First-principles data

Formula & Space group & Method & Result \\
\hline
VMo$_2$ & Cmcm, orthorhombic & r2SCAN meta-GGA & plasma energy ħω_p 6.85 eV; rms Fermi velocity ⟨v_F²⟩^(1/2) 7.20 ×10⁵ m/s; product of resistivity and mean free path 8.05 ×10⁻¹⁶ Ω m²; lowest free-carrier plasma energy 6.17 eV; maximum plasma frequency 7.19 eV; product of resistivity and electron mean free path along the most favourable axis 7.56 ×10⁻¹⁶ Ω m² \\
RhIrCuGe & F-43m, cubic & r2SCAN meta-GGA & plasma energy ħω_p 5.76 eV; rms Fermi velocity ⟨v_F²⟩^(1/2) 7.33 ×10⁵ m/s; product of resistivity and mean free path 11.6 ×10⁻¹⁶ Ω m² \\
Sc$_2$CoNi$_2$ & Immm, orthorhombic & r2SCAN meta-GGA & plasma energy ħω_p 2.37 eV; rms Fermi velocity ⟨v_F²⟩^(1/2) 2.38 ×10⁵ m/s; product of resistivity and mean free path 23.4 ×10⁻¹⁶ Ω m²; lowest free-carrier plasma energy 1.59 eV; maximum plasma frequency 3.30 eV; product of resistivity and electron mean free path along the most favourable axis 13.8 ×10⁻¹⁶ Ω m² \\
AsSe5 & Cm & r2SCAN+rVV10 & plasma energy ħω_p 2.88 eV; rms Fermi velocity ⟨v_F²⟩^(1/2) 5.79 ×10⁵ m/s; product of resistivity and mean free path 36.1 ×10⁻¹⁶ Ω m²; lowest free-carrier plasma energy 1.20 eV; maximum plasma frequency 4.07 eV; product of resistivity and electron mean free path along the most favourable axis 18.1 ×10⁻¹⁶ Ω m² \\
Ni$_2$CoSe$_6$ & C2/m, monoclinic & r2SCAN+rVV10 & plasma energy ħω_p 2.67 eV; rms Fermi velocity ⟨v_F²⟩^(1/2) 4.13 ×10⁵ m/s; product of resistivity and mean free path 32.4 ×10⁻¹⁶ Ω m²; lowest free-carrier plasma energy 1.79 eV; maximum plasma frequency 3.12 eV; product of resistivity and electron mean free path along the most favourable axis 26.4 ×10⁻¹⁶ Ω m² \\
MgCo2In5 & P42/m & r2SCAN meta-GGA & plasma energy ħω_p 2.03 eV; rms Fermi velocity ⟨v_F²⟩^(1/2) 5.32 ×10⁵ m/s; product of resistivity and mean free path 68.3 ×10⁻¹⁶ Ω m²; lowest free-carrier plasma energy 1.88 eV; maximum plasma frequency 2.28 eV; product of resistivity and electron mean free path along the most favourable axis 50.8 ×10⁻¹⁶ Ω m² \\
Rh5Al & Cmmm & r2SCAN meta-GGA & plasma energy ħω_p 4.74 eV; rms Fermi velocity ⟨v_F²⟩^(1/2) 3.38 ×10⁵ m/s; product of resistivity and mean free path 8.10 ×10⁻¹⁶ Ω m²; lowest free-carrier plasma energy 3.31 eV; maximum plasma frequency 5.34 eV; product of resistivity and electron mean free path along the most favourable axis 6.40 ×10⁻¹⁶ Ω m² \\
La$_3$Pt$_4$In$_2$Ge$_2$ & P-3m1, trigonal & r2SCAN meta-GGA & plasma energy ħω_p 3.29 eV; rms Fermi velocity ⟨v_F²⟩^(1/2) 4.92 ×10⁵ m/s; product of resistivity and mean free path 23.3 ×10⁻¹⁶ Ω m²; lowest free-carrier plasma energy 1.10 eV; maximum plasma frequency 3.95 eV; product of resistivity and electron mean free path along the most favourable axis 16.2 ×10⁻¹⁶ Ω m² \\